Compound & Symmetry & Case & Functional & Remark & Result & measured \\
\hline
Ca2PdNiZn intermetallic & Imm2 & +3% equibiaxial strain in (001) & GGA-PBEsol & - & frequency of the lowest Γ-point optical mode (negative values denote imaginary frequencies) 96.98 cm-1 & - \\
2H-tungsten ditelluride & P63/mmc & +0.8% equibiaxial strain in (0001) & r²SCAN+rVV10 & - & frequency of the lowest Γ-point optical mode (negative values denote imaginary frequencies) 21.54 cm-1 & - \\
Sr2CdAsSb & Cmc21 & +0.5% biaxial strain in the (010) plane & HSE & - & frequency of the lowest Γ-point optical mode (negative values denote imaginary frequencies) 51.56 cm-1 & - \\
ordered In0.75Al0.25P0.5As0.5 & Amm2 & uniaxial strain ε = +0.5% along [001] & PET-OMAD-S (machine-learned potential) & - & frequency of the lowest Γ-point optical mode (negative values denote imaginary frequencies) 43.26 cm-1 & - \\
Ti3In5 intermetallic & Pmmm & - & MACE-MPA-0 (machine-learned potential) & - & frequency of the lowest Γ-point optical mode (negative values denote imaginary frequencies) 68.95 cm-1 & - \\
Cr3Si & Fm-3m & +0.8% uniaxial strain along [001] & GGA-PBEsol & - & frequency of the lowest Γ-point optical mode (negative values denote imaginary frequencies) 182.7 cm-1 & - \\
ordered In0.8Ga0.2As0.6Sb0.4 & R3m & - & N12 & - & frequency of the lowest Γ-point optical mode (negative values denote imaginary frequencies) 25.71 cm-1 & - \\
TlSiS3 & P-31m & - & rVV10 & - & frequency of the lowest Γ-point optical mode (negative values denote imaginary frequencies) 22.65 cm-1 & - \\
ordered Ga0.5Al1.5NBi & Cmm2 & - & MACE-MPA-0 (machine-learned potential) & doubtful: it relaxed to a cell whose proportions differ from the given one's by over 8% & frequency of the lowest Γ-point optical mode (negative values denote imaginary frequencies) -100.9 cm-1 & - \\
TiNi2 intermetallic & Cmcm & - & SevenNet-0 (machine-learned potential) & - & frequency of the lowest Γ-point optical mode (negative values denote imaginary frequencies) 119.6 cm-1 & - \\
Pd5SiP & P4/mmm & - & PET-OMat-S (machine-learned potential) & - & frequency of the lowest Γ-point optical mode (negative values denote imaginary frequencies) 75.16 cm-1 & - \\
ordered Zn0.75Cd0.25S0.25Se0.5Te0.25 & P1 & +1.6% uniaxial deformation along [001], cell otherwise fixed & GGA-PBEsol & - & frequency of the lowest Γ-point optical mode (negative values denote imaginary frequencies) 57.79 cm-1 & - \\
CaSc2Te3 (calcium scandium telluride) & P-3m1 & - & GGA-PBEsol & - & frequency of the lowest Γ-point optical mode (negative values denote imaginary frequencies) 84.54 cm-1; ρph(300 K) in the ab plane 48.10 μΩ·cm; phonon resistivity ρph parallel to c at T = 300 K 210.8 μΩ·cm; electron-phonon coupling parameter 0.357; electron mean free path λ (300 K) 4.125 nm & - \\
Fe2Si (diiron silicide) & P-3m1 & -0.5% equibiaxial strain in (0001) & SevenNet-l3i5 (machine-learned potential) & - & frequency of the lowest Γ-point optical mode (negative values denote imaginary frequencies) 158.1 cm-1 & - \\
Ba2Sn3O8 (barium tin oxide) & C2/m & -0.75% equibiaxial strain in (001) & HISS & - & frequency of the lowest Γ-point optical mode (negative values denote imaginary frequencies) 98.43 cm-1 & - \\
Ga3NPSb & P3m1 & at 6 GPa & HSE & - & frequency of the lowest Γ-point optical mode (negative values denote imaginary frequencies) 42.72 cm-1 & - \\
LiRuF6 (lithium ruthenium fluoride) & P312 & +2.4% equibiaxial strain in (0001) & r²SCAN & - & frequency of the lowest Γ-point optical mode (negative values denote imaginary frequencies) 125.0 cm-1 & - \\
ordered Zr0.5Ti1.5Ta & P4/mmm & - & SevenNet-0 (machine-learned potential) & doubtful: it relaxed to a cell whose proportions differ from the given one's by over 8% & frequency of the lowest Γ-point optical mode (negative values denote imaginary frequencies) 48.87 cm-1 & - \\
GaBr2I & P-1 & at 2 GPa & HSE06+D3 & - & frequency of the lowest Γ-point optical mode (negative values denote imaginary frequencies) 37.13 cm-1 & - \\
Ti2Rh & I4/mmm & +1% biaxial strain in the (100) plane, other dimensions held & PET-MAD-S 1.6 (machine-learned potential) & - & frequency of the lowest Γ-point optical mode (negative values denote imaginary frequencies) 176.6 cm-1 & - \\
Sc3ZnGa2 & P4/mmm & - & r²SCAN & - & frequency of the lowest Γ-point optical mode (negative values denote imaginary frequencies) 107.4 cm-1 & - \\
CoBiS (cobalt bismuth sulfide) & Pmn21 & - & HSE & - & frequency of the lowest Γ-point optical mode (negative values denote imaginary frequencies) 91.03 cm-1 & - \\
Na2ThAs2 (sodium thorium arsenide) & P-3m1 & +2.4% equibiaxial strain in (11-20) & HSE & - & frequency of the lowest Γ-point optical mode (negative values denote imaginary frequencies) 89.19 cm-1 & - \\
ZrSi3CGe3 & Pmm2 & - & MACE-MPA-0 (machine-learned potential) & - & frequency of the lowest Γ-point optical mode (negative values denote imaginary frequencies) 60.67 cm-1 & - \\
SrPt2Ag3 & P6/mmm & - & BEEF-vdW & - & frequency of the lowest Γ-point optical mode (negative values denote imaginary frequencies) 43.29 cm-1 & - \\
ceria (CeO2) & Fm-3m & -4.5% equibiaxial strain in (110) & r²SCAN & - & frequency of the lowest Γ-point optical mode (negative values denote imaginary frequencies) 273.5 cm-1; relative permittivity εr (electronic contribution, averaged over directions) 6.717; static refractive index n(0) averaged over directions 2.592 & unstrained CeO2 (Fm-3m): refractive index 2.42 (at 589 nm); unstrained CeO2 (fluorite, Fm-3m): electronic permittivity 5.31 \\
Nb2RuAg & P4/mmm & - & HSE & - & frequency of the lowest Γ-point optical mode (negative values denote imaginary frequencies) 115.3 cm-1 & - \\
Lu2MnCo2 intermetallic & Immm & - & MACE-MPA-0 (machine-learned potential) & - & frequency of the lowest Γ-point optical mode (negative values denote imaginary frequencies) 91.56 cm-1 & - \\
ZrTiAg intermetallic & I4mm & - & EAM (force field) & - & frequency of the lowest Γ-point optical mode (negative values denote imaginary frequencies) 110.4 cm-1 & - \\
CaCu2GeS2Te2 & Fmm2 & - & r²SCAN & - & frequency of the lowest Γ-point optical mode (negative values denote imaginary frequencies) 57.45 cm-1 & - \\
TaSi3C4 & R3m & - & GGA-PBEsol & - & frequency of the lowest Γ-point optical mode (negative values denote imaginary frequencies) 42.48 cm-1 & - \\
CdZn5Se6 & P3m1 & - & r²SCAN & - & frequency of the lowest Γ-point optical mode (negative values denote imaginary frequencies) 27.92 cm-1; relative permittivity εr (electronic contribution, averaged over directions) 6.354; static refractive index n(0) averaged over directions 2.521 & - \\